monoclinic MgAg2Au2 (C2/m, monoclinic)
functional: DFT (r2SCAN)
Ag 4d PDOS per atom integrated over occupied states: 9.9
mean energy of the filled silver 4d states measured from the Fermi level: -4.92 eV
Au 5d PDOS per atom integrated over occupied states: 9.8
mean energy of the filled gold 5d states measured from the Fermi level: -4.61 eV

K3FeO4 (Pnma)
functional: r2SCAN+U
K 3p PDOS per atom integrated over occupied states: 5.9
occupied K 3p band center relative to the valence band maximum: -13.02 eV
Fe 3d PDOS per atom integrated over occupied states: 5.7
occupied Fe 3d band center relative to the valence band maximum: -5.32 eV
O 2p PDOS per atom integrated over occupied states: 5.0
occupied O 2p band center relative to the valence band maximum: -2.72 eV

monoclinic PdPtCu3 (C2/m, monoclinic)
functional: DFT (r2SCAN)
Pd 4d PDOS per atom integrated over occupied states: 9.4
mean energy of the filled palladium 4d states measured from the Fermi level: -2.88 eV
Pt 5d PDOS per atom integrated over occupied states: 9.2
mean energy of the filled platinum 5d states measured from the Fermi level: -3.16 eV
Cu 3d PDOS per atom integrated over occupied states: 9.8
mean energy of the filled copper 3d states measured from the Fermi level: -2.49 eV

cubic Rb2CeTeO6 (Fm-3m, cubic)
functional: DFT (r2SCAN)
Te 5s PDOS per atom integrated over occupied states: 0.7
occupied Te 5s band center relative to the valence band maximum: -8.86 eV
Te 5p PDOS per atom integrated over occupied states: 1.3
occupied Te 5p band center relative to the valence band maximum: -4.81 eV
O 2p PDOS per atom integrated over occupied states: 4.9
occupied O 2p band center relative to the valence band maximum: -1.79 eV

monoclinic C14H8S2 (P21/c, monoclinic)
functional: r2SCAN+rVV10
C 2p PDOS per atom integrated over occupied states: 3.1
H 1s PDOS per atom integrated over occupied states: 0.7
occupied H 1s band center relative to the valence band maximum: -6.26 eV
S 3p PDOS per atom integrated over occupied states: 3.9
occupied S 3p band center relative to the valence band maximum: -3.90 eV

Zr4Nb2C3Sb3 (C2/c)
functional: DFT (r2SCAN)
Zr 4d PDOS per atom integrated over occupied states: 3.0
Nb 4d PDOS per atom integrated over occupied states: 4.1
mean energy of the filled niobium 4d states measured from the Fermi level: -2.92 eV
C 2p PDOS per atom integrated over occupied states: 3.3
mean energy of the filled carbon 2p states measured from the Fermi level: -3.64 eV
Sb 5s PDOS per atom integrated over occupied states: 1.5

triclinic CmHP4O12 (P-1, triclinic)
functional: DFT (r2SCAN)
per-atom curium 6d orbital population (occupied states): 1.1
centre of the filled Cm 6d band with respect to the valence band maximum: -4.20 eV
per-atom curium 5f orbital population (occupied states): 7.1
centre of the filled Cm 5f band with respect to the valence band maximum: -0.44 eV
H 1s PDOS per atom integrated over occupied states: 0.3
occupied H 1s band center relative to the valence band maximum: -8.35 eV

HfIrGe (Pnma)
functional: DFT (r2SCAN)
Hf 5d PDOS per atom integrated over occupied states: 3.1
mean energy of the filled hafnium 5d states measured from the Fermi level: -3.00 eV
Ir 5d PDOS per atom integrated over occupied states: 8.0
mean energy of the filled iridium 5d states measured from the Fermi level: -3.50 eV
Ge 4s PDOS per atom integrated over occupied states: 1.3
mean energy of the filled germanium 4s states measured from the Fermi level: -10.20 eV

orthorhombic PdAuZn2 (Pmma, orthorhombic)
functional: DFT (r2SCAN)
Pd 4d PDOS per atom integrated over occupied states: 9.6
mean energy of the filled palladium 4d states measured from the Fermi level: -3.18 eV
Au 5d PDOS per atom integrated over occupied states: 9.8
mean energy of the filled gold 5d states measured from the Fermi level: -5.18 eV
Zn 3d PDOS per atom integrated over occupied states: 10
mean energy of the filled zinc 3d states measured from the Fermi level: -7.65 eV

monoclinic K3Ca2NpO6 (C2/m, monoclinic)
functional: r2SCAN+U
O 2p PDOS per atom integrated over occupied states: 5.0
occupied O 2p band center relative to the valence band maximum: -2.69 eV

monoclinic TlZn(SO4)Cl (P21/c, monoclinic)
functional: DFT (r2SCAN)
Tl 6s PDOS per atom integrated over occupied states: 2.0
occupied Tl 6s band center relative to the valence band maximum: -2.18 eV
Tl 6p PDOS per atom integrated over occupied states: 0.5
occupied Tl 6p band center relative to the valence band maximum: -2.80 eV
Zn 3d PDOS per atom integrated over occupied states: 10
occupied Zn 3d band center relative to the valence band maximum: -4.61 eV

tetragonal Cs2AgHgF6 (I4/mmm, tetragonal)
functional: DFT (r2SCAN)
Cs 5p PDOS per atom integrated over occupied states: 6.0
occupied Cs 5p band center relative to the valence band maximum: -6.40 eV
Ag 4d PDOS per atom integrated over occupied states: 9.3
occupied Ag 4d band center relative to the valence band maximum: -2.63 eV
Hg 5d PDOS per atom integrated over occupied states: 9.8
occupied Hg 5d band center relative to the valence band maximum: -4.99 eV

cubic Ba2YTiO6 (Fm-3m, cubic)
functional: DFT (r2SCAN)
O 2p PDOS per atom integrated over occupied states: 5.0
mean energy of the filled oxygen 2p states measured from the Fermi level: -1.61 eV

tetragonal TaAuZn2 (P4/mmm, tetragonal)
functional: DFT (r2SCAN)
Ta 5d PDOS per atom integrated over occupied states: 4.5
mean energy of the filled tantalum 5d states measured from the Fermi level: -2.16 eV
Au 5d PDOS per atom integrated over occupied states: 9.8
mean energy of the filled gold 5d states measured from the Fermi level: -5.07 eV
Zn 3d PDOS per atom integrated over occupied states: 9.9
mean energy of the filled zinc 3d states measured from the Fermi level: -7.61 eV

orthorhombic Y2Au3Al (Fmmm, orthorhombic)
functional: DFT (r2SCAN)
Y 4d PDOS per atom integrated over occupied states: 2.1
mean energy of the filled yttrium 4d states measured from the Fermi level: -2.63 eV
Au 5d PDOS per atom integrated over occupied states: 9.6
mean energy of the filled gold 5d states measured from the Fermi level: -4.95 eV
Al 3p PDOS per atom integrated over occupied states: 2.5
mean energy of the filled aluminum 3p states measured from the Fermi level: -2.75 eV

trigonal CaSnF6 (P312, trigonal)
functional: DFT (r2SCAN)
Sn 5s PDOS per atom integrated over occupied states: 0.5
occupied Sn 5s band center relative to the valence band maximum: -4.86 eV
Sn 5p PDOS per atom integrated over occupied states: 0.6
occupied Sn 5p band center relative to the valence band maximum: -2.57 eV
F 2p PDOS per atom integrated over occupied states: 5.7
occupied F 2p band center relative to the valence band maximum: -0.97 eV